Computed values

HfTiNi4 (F-43m), Cu substituting for Ni, 1 in 16
functional: r2SCAN+rVV10
density of states within about 0.4 eV of the Fermi level: 0.977 states/eV per atom

Au3La3Ni3SbSn5 (P2, monoclinic), dopants on mutually distant sites
functional: GGA-PBEsol
density of states within about 0.4 eV of the Fermi level: 0.415 states/eV per atom

S5Se5Ta2W3 (Cm, monoclinic)
functional: r2SCAN+SOC
density of states within about 0.4 eV of the Fermi level: 0.228 states/eV per atom

monoclinic C5Nb6, In_Nb (site 1 of 2), sublattice concentration 1/18
functional: r2SCAN+SOC
density of states within about 0.4 eV of the Fermi level: 0.317 states/eV per atom